Formula	Theory	Remark	Calculated E_Tauc [eV]	n(633 nm)
amorphous zirconium lead oxide (Zr0.7Pb0.3O1.7)	r²SCAN with HSE06's shift	a learned potential made the glass	3.659	2.264